First-principles data

According to r²SCAN+rVV10, BiPtI [No. 129] has a magnetic moment of 0.0 μB/atom.
At the r²SCAN level, LaZnIn3 [No. 107] shows a magnetic moment of 0.0 μB/atom.